Computed values

compound & symmetry & case & theory & remark & result \\
\hline
tetragonal ZrMoGe4 & P4/mmm & - & PBEsol & - & shear modulus 102 GPa; Young's modulus 249 GPa \\
CsKIn2Sb8 & C2 & - & r²SCAN+rVV10 & - & density 5.00 g/cm³; energy above competing phases 39 meV/atom; cohesive energy 2.71 eV/atom \\
monoclinic YZrO3 & C2 & - & r2SCAN & - & net moment 0.00 μB per atom \\
trigonal ZrBe2C2 & P-3m1 & - & r2SCAN & - & net moment 0.00 μB per atom \\
cubic PbW4O12 & Im-3m & - & r2SCAN & - & shear modulus 129 GPa; Young's modulus 329 GPa \\
orthorhombic Mg2SnSe4 & Cmmm & temperature: 300 & r²SCAN+rVV10 & - & lattice thermal conductivity along c at 300 K by the Boltzmann equation in r2SCAN 5.38 W/(m K) \\
cubic MgTi3N & Pm-3m & - & r2SCAN & - & spin polarisation of the current, negative for the minority spin 0.00 %; lowest plasma frequency of any direction 3.25 eV; highest plasma frequency of any direction 3.25 eV; resistivity times mean free path 14.9 10⁻¹⁶ Ω m²; resistivity times mean free path, along the best axis 14.9 10⁻¹⁶ Ω m²; resistivity times mean free path, along the worst axis 14.9 10⁻¹⁶ Ω m² \\
As2Te2Se & R-3m & (0001) surface & r²SCAN+rVV10 & - & surface energy 0.18 J/m² \\
trigonal GdSbSiO6 & P312 & - & r2SCAN & - & energy of formation -2.67 eV per atom \\
cubic Ca2Pd6P & Fm-3m & - & PBEsol & - & volume 16.9 Å³ per atom \\
hexagonal PtB & P6_3/mmc & (11-22) slab & r2SCAN & perhaps lowered by a distortion & surface energy 0.51 J/m² \\
calcite-type AlBO3 & R-3c & temperature: 300 & r2SCAN & - & lattice thermal conductivity along c at 300 K by the Boltzmann equation in r2SCAN 42.54 W/(m K) \\
InVO4-V & - & - & an independent-particle absorption spectrum (r²SCAN, shifted to G0W0's gap) & - & theoretical height of the onset of absorption above the band gap 0.04 eV; birefringence at 589 nm 0.238; refractive index at 589 nm 2.53 \\
cubic Ba2MgMoO6 & Fm-3m & temperature: 300 & Boltzmann equation in PET-MAD, on a structure that the potential relaxed and DFT didn't & - & share of the lattice thermal conductivity that is tunnelling between modes at 300 K by the Boltzmann equation in a learned potential 4.09 %; share of the heat-carrying phonons' scattering that is by four-phonon collisions at 300 K by the Boltzmann equation in a learned potential 4.7 %; free path beyond which half of the heat is carried at 300 K by the Boltzmann equation in a learned potential 29.4 nm; lattice thermal conductivity along a at 300 K by the Boltzmann equation in a learned potential 7.41 W/(m K); lattice thermal conductivity along b at 300 K by the Boltzmann equation in a learned potential 7.41 W/(m K); lattice thermal conductivity along c at 300 K by the Boltzmann equation in a learned potential 7.41 W/(m K) \\
hexagonal HfBeC & P6_3/mmc & - & r2SCAN & - & shear modulus 216 GPa; Young's modulus 492 GPa \\
MgRu2O8 & P1 & - & r²SCAN+rVV10 & - & density 3.30 g/cm³; energy above competing phases 246 meV/atom; cohesive energy 4.49 eV/atom \\